DFT results

Within PBEsol+DMFT, a (101) slab of Mn₂FeAl₃ (space group No. 123) (8.1 Å film) is found to have a calculated band gap of 0.0 eV.